Simulation summary

| Crystal | Space group | Case | Method | Result |
|---|---|---|---|---|
| BaAs<sub>2</sub>F<sub>12</sub> | P-4m2 | - | HSE06+D3 | calculated bandgap 8.29 eV |
| V<sub>20</sub>Si<sub>4</sub>C<sub>7</sub>As | Cmm2 | (1 0 1) surface plane | r²SCAN | γ<sub>surf</sub> 2.66 J/m² |
| InZn<sub>3</sub>AgS<sub>5</sub> | P1 | - | r²SCAN | clamped-ion permittivity ε<sub>∞</sub> computed with the r2SCAN functional 5.78 |
| Bi<sub>8</sub>Ni<sub>3</sub>Y<sub>4</sub> | P-4m2 | - | r2SCAN+rVV10 | formation energy from the elements -0.57 eV/atom |